Task: estimate the r²SCAN+rVV10 result for H at the coincidence interface of Mo(110) with two sheets of graphene (one solute atom per 1.12 nm², matched at 16:22 surface cells, rotated by 6.2°, graphene strained by -0.1% and -2.6%) (remark: not checked against measurements; an idealized interface, with no sites tried inside the graphene).
Answer: surface segregation energy of an interstitial solute from bulk Mo onto the Mo fracture surface (< 0 when bound) -1.42 eV